Simulation summary

| Crystal | System | Functional | Remark | Standard-state Gibbs free energy change (25 °C) [kJ/mol] |
|---|---|---|---|---|
| aqueous conversion of [Mn(C10H12N2O8)(H2O)]²⁻ (pentagonal bipyramidal, sextet, ligand bound by 2 amine N and 4 carboxyl O) to [Mn(C10H12N2O8)]²⁻ (octahedral, sextet, ligand bound by 2 amine N and 4 carboxyl O) | balanced by liquid water; ligand, in any protonation state: ethylenediaminetetraacetate | PBE0-D3(BJ)/SMD//B3LYP-D4 with no outer waters | not checked against measurements | -5.7 |